According to r2SCAN+U, NbO8Ti3 (space group P2/m) has a plasma frequency of 2.02 eV, a rms Fermi velocity of 2.23 ×10⁵ m/s, a resistivity times mean free path of 31.4 ×10⁻¹⁶ Ω m², a lowest plasma frequency of 1.22 eV, a highest plasma frequency of 2.88 eV and a resistivity times mean free path along best axis of 17.3 ×10⁻¹⁶ Ω m². According to r2SCAN+rVV10, K4Se4Th (space group C2/m) has a hole mass (along b) of 0.71 m_e and a hole mass (at 3° from a) of 24 m_e.